compound; case; method; remark; barrier for a nearby copper atom to jump into the vacant site [eV]
Cu vacancy in amorphous Cu50Ta50; mean value over the sites sampled; DFT-r2SCAN; "not checked against measurements; a learned potential made the glass; only 2 sites gave a value; sites were chosen for an easy hop of the host's atom"; 0.77